TiSn2O6 [P4_2/mnm], gap: G0W0, wavelength: 589, thickness: 500 by G₀W₀@r2SCAN -> calculated G0W0 band gap to which the spectrum is shifted 3.94 eV